First-principles data

formula  case  theory  remark  core-level Al 2p3/2 binding-energy shift (relative to the substrate's own line) [eV]  initial-state part of the Al 2p3/2 shift (relative to the substrate's own line) [eV]  final-state (screening) part of the Al 2p3/2 shift (relative to the substrate's own line) [eV]
pristine (0001) facet of α-phase Al2O3  surface Al atom (bonded to 3 O, and to N of the adsorbate; 0.1 Å above the adsorbate-free surface's top heavy atom) beside intact adsorbed NF3, coverage 0.73 per nm²  r2SCAN ΔSCF on r2SCAN+rVV10 geometries  its lab check passed, but had no case like this; at best metastable, as a reacted form is lower  0.16  -0.26  0.42